Computed values

## amorphous gallium zinc oxide with an atomic Ga:Zn ratio of 2:1, Ga atom (bonded to 4 O at 1.84 to 1.88 Å), defect-free, quenched sample 5
HSE06 on r2SCAN geometries results
remark: such values missed their lab check; a learned potential made the glass
⁷¹Ga quadrupolar coupling constant C_Q: 34.1 MHz

## one Ta atom on free-standing pristine monolayer 1H-WSe2, at 2% biaxial tension, at its deepest site
r2SCAN+rVV10 results
distance from the sheet's mid-plane: 0.00 Å
net Bader charge of Ta: 1.41 e
atomic moment of tantalum by Hirshfeld analysis: 0.17 μB
total magnetization: 1 μB
d_min(Ta–Se): 2.53 Å
d_min(Ta–W): 2.60 Å

## hexagonal Ru in #194, atomic I_ads on the (0001) face, unreconstructed, with the B step (close-packed, with a triangular microfacet), on the vicinal (01-19) surface with terraces 10.5 Å wide on average, between A and B steps in turn, one I per 8.1 Å of step, with I in the terrace's middle, in an hcp hollow, bonded to 3 Ru of the terrace
RPBE on rescaled PBEsol geometries results
remark: not checked against measurements
ΔE vs. lowest-energy terrace site: 0.07 eV

## hydroxylated (111) surface of MgO with a bridging OH coverage of 13.1 nm⁻², C atom (in C5H5MgO3; bonded to H, 2 C and Mg) of the adsorbed product of the step O-Mg(C5H5)* + O3 → O-Mg(C5H5O3)* (earlier: MgCp2 binds at O-H and loses Cp as CpH), coverage 1.09 per nm²
r2SCAN on r2SCAN+rVV10 geometries results
remark: the product may have lower forms
atoms-in-molecules (AIM) charge on C in the ground state: -0.37 e
Bader charge of C with the core hole (hole charge included): -1.22 e
gain in QTAIM electron population of the adsorbate due to the core hole (exaggerates the charge transfer): 0.10

## tert-butylacetylene dicobalt hexacarbonyl on bare Pd(111), coverage 0.61 per nm², intact
vdW-DF2 results
remark: partly dissociated, with a bond stretched by over 18%
shortest C_ads–Pd_surf bond distance: 2.07 Å

## cubic SrTiO3 in Pm-3m, Rh on Sr's site, with the pure elements as reservoirs
hybrid DFT (HSE06) results
remark: a hybrid suits this metal reservoir poorly; not checked against measurements
defect formation energy with E_F halfway between the VBM and CBM: 6.19 eV
favoured charge state with the Fermi energy at the middle of the band gap: 1 e
defect formation energy of the +3 charge state for E_F at the valence band edge: 3.42 eV
defect formation energy of the +2 charge state for E_F at the valence band edge: 3.71 eV
defect formation energy of the +1 charge state for E_F at the valence band edge: 4.52 eV
defect formation energy of the -1 charge state for E_F at the valence band edge: 9.22 eV

## a 2-atom Zn cluster on bare RuO2(110), lowest flat-lying form
DFT-PBEsol results
remark: the slab's magnetism may be an artefact
minimum Zn–Zn distance within the cluster: 2.50 Å
closest contact with a surface O atom: 1.86 Å
total Bader charge of the cluster: 1.34 e
sum of the Hirshfeld spin moments of the cluster atoms: 0.0 μB
adhesion energy from a single-point free-cluster reference at the supported geometry (positive if bound): 3.56 eV

## GaAs(110), with one OH on each top Ga and one H on each top As, surface O atom (bonded to Ga, and to Si of the adsorbate; level with the adsorbate-free surface's top heavy atom) beside the adsorbed product of the step O-H* + Si2Cl6 → O-Si(SiCl3)Cl2* + HCl (SiCl3 = trichlorosilyl), coverage 0.74 per nm²
HSE06 ΔSCF on r2SCAN+rVV10 geometries results
remark: its lab check passed, but had no case like this; the surface is metastable, as it has a lower form; the product may have lower forms
E_B(O 1s) (adsorbate-free surface E_vac = 0, calibrated to one experimental line): 535.90 eV

## gas-phase dissociative ionization e⁻ + Co(CO)2(NO)(thf) → Co(CO)(NO)(thf)⁺ + CO + 2 e⁻, thf: tetrahydrofuran
B2GP-PLYP-D3(BJ)//ωB97X-D3(BJ) results
remark: not checked against measurements
thermodynamic threshold (T = 0 K): 8.04 eV

## R3m phase of InGaZnO4 with zirconium impurities occupying 4% of the zinc lattice sites (4.9×10²⁰ per cm³), crystal with Ga and Zn in separate layers, periodic array of neutral dopants, at the undoped r2SCAN lattice, no spin-orbit coupling
LAK on r2SCAN geometries results
remark: the same calculation in HSE06 missed its lab check
optical band gap widening of the undoped host with the same number of electrons in the rigid-band model: 1.119 eV
rigid-band conductivity effective mass of the pure host at the same free-electron density: 0.417 m_0
rigid-band unscreened plasma energy of the pristine host at equal electron density: 1.80 eV

## Ge-N bond-breaking reaction in wet etching of an oxidized germanium nitride surface (modeled as the cluster GeF3-NH2) by aqueous OH⁻, 3 further explicit waters, etchant at 1 mol/L, associative path
ωB97M-V/C-PCM//B3LYP-D4 results
remark: this method missed its lab check; in ωB97M-V/SMD it lies below a neighboring minimum, so is no barrier from that side
free energy of the second transition state (formation of the Ge–O bond) relative to the isolated reactants at 25 °C: -79.0 kJ/mol

## a-HfO2 on monolayer WS2, O atom (bonded to 1 O at 1.46 Å and 3 Hf at 2.09 to 2.29 Å; 1.5 Å from the defect's centre; 2.4 Å into the amorphous HfO2 from the interface) at an O dangling bond (backed by three Hf) (charge +1; 1.5 Å into the amorphous HfO2 from the interface) in a stack
r2SCAN ΔSCF on HSE06+D3(BJ) geometries results
remark: atoms' shifts narrowly missed their lab check; one small model of the interface; the defect has rebonded away from its first site
O 1s BE shift vs. the same atom without the defect: 3.21 eV

## alpha-Ge, N–vacancy pair (VGe–NGe), at the measured lattice, charge -1
DFT (r2SCAN) results
remark: the ground state's spin is unsure
q_Bader(Ge) averaged over 3 atoms 2.6 Å from the defect center: 0.50 e
Bader effective charge of an individual Ge atom at a distance of 2.9 Å from the defect center: 0.01 e
q_Bader(Ge) averaged over 2 atoms 3.0 Å from the defect center: 0.07 e
q_Bader(Ge) averaged over 2 atoms 3.9 Å from the defect center: -0.02 e
q_Bader(Ge) averaged over 4 atoms 4.0 Å from the defect center: 0.00 e
q_Bader(Ge) averaged over 3 atoms 4.2 Å from the defect center: -0.02 e

## Ir(111), with a quarter layer of O in fcc hollows (2×2), band of the bend of CH bonded to two C and Ru (mixed with the C-C stretch of CH bonded to two C and Ru; the 2nd highest in wavenumber of 7 such; one mode per cell) at the reacting site after the step RuCp2 → C10H9Ru* + H* (RuCp2 dissociates at a C-H bond of a ring), 1.0 nm² cell
r2SCAN+rVV10 results
remark: the product may have lower forms
assigned motion's contribution to the vibrational band: 61 %

## C-site P near the boundary between SiO2 and polar-face 4H-SiC, 3.8 Å into the 4H-SiC from interface 1, the Si face, (0001), of 4H-SiC against SiO2
TASK results
remark: one site in one model; the same calculation in HSE06 missed its lab check
defect level (+1/0) above E_V of 4H-SiC: 2.95 eV

## amorphous In-Ga-Zn oxide (In:Ga:Zn = 3:2:1), O atom (bonded to 2 In and 1 Ga; 2.77 Å from the defect) (the lower in shift of 2 such) at an O vacancy (charge +2; the missing O was bonded to 2 In and 1 Ga; nearest metals Ga at 2.1 Å, In at 2.4 Å, In at 2.4 Å, In at 3.5 Å and Ga at 3.7 Å)
DFT (r2SCAN) results
remark: not checked against measurements; a learned potential made the glass; without the cell's charged background, about 0.2 eV higher per unit of positive charge; with the core hole its sign may differ
initial-state O 1s core-level binding energy shift relative to the O average in the defect-free film: -0.18 eV
initial-state O 1s core-level binding energy shift relative to the same atom in the defect-free structure: 0.62 eV

## gas-phase oxidative addition Cu(hfac) + N2H4 → Cu(hfac)(NH2)2, hfac: hexafluoroacetylacetonate
transition-state theory with Eckart tunneling on r2SCAN-D4//ωB97X-D3(BJ) results
remark: the same calculation in ωB97M-V missed its lab check on rates; spin-contaminated; may be far slower at low pressure; the pair may be trapped as a complex
common logarithm of the high-pressure limiting rate coefficient in cm³ molecule⁻¹ s⁻¹ at 100 °C: -9.4
common logarithm of the high-pressure limiting rate coefficient in cm³ molecule⁻¹ s⁻¹ at 200 °C: -9.6
common logarithm of the high-pressure limiting rate coefficient in cm³ molecule⁻¹ s⁻¹ at 300 °C: -10.2
common logarithm of the high-pressure limiting rate coefficient in cm³ molecule⁻¹ s⁻¹ at 400 °C: -10.7

## arsenic at the [1-10] tilt Σ3 (111) symmetric coincidence-site-lattice grain boundary in BCC Mo, substituting on the most compressed Mo site, one solute atom per 0.69 nm²
DFT (r2SCAN) results
remark: this method missed its lab check
solute binding energy relative to a substitutional site in bulk Mo, negative if bound: -1.28 eV

## amorphous In-Ga-Zn-O (In:Ga:Zn = 2:1:2), O atom (neighbours In at 2.05 Å (which has 5 O), In at 2.07 Å (3 O), In at 2.19 Å (5 O); 2.92 Å from the defect) at an O vacancy with one H 3.3 Å away (charge 0; as H on metal; the missing O was bonded to 1 In, 1 Ga and 1 Zn; the metals nearest to the vacant site are In at 1.7 Å, Zn at 2.1 Å, In at 2.2 Å, Ga at 3.4 Å and In at 3.5 Å)
LAK on r2SCAN geometries results
remark: a learned potential made the glass; this form is never the stable one in HSE06
l = 0 component of the spin population in the atom's PAW augmentation sphere: 0.004 electrons
spin-up minus spin-down p occupancy of the atom's PAW sphere: 0.080 electrons

## F-covered monoclinic ZrO2(-111), 18.0 F atoms/nm², reaction Zr* + F* + H2(g) → ZrH* + HF(g) at a top Zr atom (originally bonded to 6 F; already out on the surface, 6.4 Å from its lattice site), in a rebuilt form of the surface, 1.33 nm² cell
r2SCAN+rVV10 results
remark: not checked against measurements; includes a rearrangement of the surface; the surface has many rebuilt forms, and lower ones may exist; the surface is metastable, as it has a lower form
ligand uptake energy (negative = exothermic): 2.05 eV

## amorphous gallium zinc oxide with an atomic Ga:Zn ratio of 5:1, O atom (bonded to 2 Ga and 1 Zn at 1.85 to 1.92 Å), defect-free, quenched sample 4
HSE06 on r2SCAN geometries results
remark: such values missed their lab check; a learned potential made the glass
oxygen-17 quadrupolar coupling C_Q: 4.91 MHz

## bare (11-20) face of 4H-SiC, S atom (bonded to H and C, and to Si of the surface) of intact adsorbed EtSH, coverage 0.93 per nm²
HSE06 ΔSCF on r2SCAN+rVV10 geometries results
remark: not checked against measurements; at best metastable, as a reacted form is lower
S 2p3/2 core-level shift relative to S bonded to H and C in gas-phase ethanethiol: 0.62 eV

## interface diffusion of B along the Ir(111)‖3C-SiC(111) coincidence interface (Si-terminated 3C-SiC), matched at 4:3 surface cells, rotated by 30°, SiC strained by 1.9% and 1.9%
DFT-PBEsol results
remark: the same calculation in r2SCAN missed its lab check; an idealized interface
sum of migration energy along [-101] and any defect formation energy: 2.47 eV
sum of migration energy along [1-21] and any defect formation energy: 2.47 eV
minimum activation energy over directions, referenced to bulk diffusion: -0.03 eV
lowest grain-boundary diffusion activation energy relative to bulk, including the segregation energy: -1.31 eV

## an O vacancy near the interface of amorphous SiO2 on monolayer MoS2, 6.5 Å into the amorphous SiO2 from interface 2, at a site bonded to 2 Si
HSE06+D3(BJ) results
remark: one site in one model; one charge is only metastable; includes a wider rearrangement of the stack; this method missed its lab check
Fermi level at the +2/0 charge-state crossover, relative to the monolayer MoS2 VBM: -0.69 eV
depth of the (+2/0) trap level below the conduction band edge of monolayer MoS2: 2.81 eV
thermodynamic charge-state transition energy (+2/0) measured from the valence band top of amorphous SiO2: 2.05 eV
CTL (+2/0) depth below the a-SiO2 CBM: 5.42 eV

## adsorbed AlCl2 on Rh(100)
optB88-vdW//rev-vdW-DF2 results
remark: the same calculation in rev-vdW-DF2 missed its lab check; some starts fell apart, so it may be short-lived
formation energy referenced to solid Al and gas-phase HCl and H2: -4.50 eV

## Si–O bond scission in aqueous Si(OH)3-OSiH3, a molecular model of SiO2, by H2O with the aid of H3PO4, 3 further explicit waters, etchant at 1 mol/L, associative path
ωB97M-V/SMD//B3LYP-D4 results
remark: this method missed its lab check
electronic energy of the adduct (third intermediate) referenced to the infinitely separated reactants: 1.3 kJ/mol

## clean (100)-oriented tungsten surface, one impact of a neutral 25 eV He atom, incident along the normal, on a line that passes 1.86 Å from W at the top and 1.99 Å from W at the top, slab at 0 K
PBEsol on r2SCAN geometries results
remark: not checked against measurements; one trajectory, not a mean
ΔE_lasting = E(relaxed slab with He) + E(whatever left it, at rest) − E(untouched slab) − E(free He): 5.83 eV

## amorphous indium zinc oxide with an atomic In:Zn ratio of 2:1, O atom (bonded to 3 In and 1 Zn; 3.39 Å from the defect) at interstitial H (charge -1; as a hydroxyl; nearest metals In at 2.5 Å, Zn at 2.5 Å, In at 2.6 Å, In at 2.7 Å and In at 3.0 Å)
DFT (r2SCAN) results
remark: such values missed their lab check; a learned potential made the glass; it may ionize in a larger cell; metals trap two of the electrons, and in HSE06 such forms are almost never as stable as charge +1
oxygen-17 quadrupolar coupling C_Q: -1.78 MHz
asymmetry parameter η of the electric field gradient tensor: 0.10

## amorphous indium gallium oxide with an atomic In:Ga ratio of 1:1, O atom (neighbours Ga at 1.87 Å (which has 5 O), Ga at 1.91 Å (5 O), In at 2.25 Å (6 O)), defect-free, quenched sample 6, 1 eV broadening, energy scale calibrated to ZnO's measured peak
r2SCAN with a full core hole results
remark: such values missed their lab check; a learned potential made the glass
O K-edge onset energy (σ = 0.25 Mb): 531.95 eV
centroid energy of the O K-edge absorption spectrum between 528 and 548 eV: 538.89 eV
energy of the 1st of 4 peaks in the oxygen K-edge X-ray absorption spectrum: 534.4 eV
position of the 2nd of 4 oxygen K-edge absorption peaks: 538.1 eV
O K-edge absorption peak energy (3rd of 4 peaks): 539.9 eV
O K-edge XANES peak energy (peak 4 of 4): 545.1 eV

## interstitial F in amorphous In2O3, mean over sites
DD-PBE0 results
remark: a learned potential made the glass; not checked against measurements; a lower hop is often missed; one hop doesn't show how mobile it is
minimum migration barrier for a single F hop in the -1 charge state: 0.97 eV

## amorphous Ga-Zn oxide (Ga:Zn = 1:5), Zn atom (with a share of the trapped electrons; neighbours O at 1.93, 1.97 and 2.16 Å; nearest metal Zn at 2.38 Å; 1.95 Å from the defect) at an O vacancy (charge 0; the missing O was bonded to 5 Zn; nearest metals Zn at 1.9 Å, Zn at 2.0 Å, Zn at 2.1 Å, Zn at 2.4 Å and Zn at 2.6 Å)
HSE06 on r2SCAN geometries results
remark: such values missed their lab check; a learned potential made the glass
C_Q(⁶⁷Zn): 23.6 MHz
asymmetry parameter η of the electric field gradient tensor: 0.46

## clean β-Si3N4(10-10) surface, surface N atom (bonded to 3 Si; 2.0 Å below the adsorbate-free surface's top heavy atom; N-Si 1.73 to 1.75 Å) beside intact adsorbed SiMe3(NMe2), coverage 0.76 per nm²
r2SCAN on r2SCAN+rVV10 geometries results
remark: a bond of the surface opens
atoms-in-molecules (AIM) charge on N in the ground state: -2.32 e
Bader charge of N with the core hole (hole charge included): -1.74 e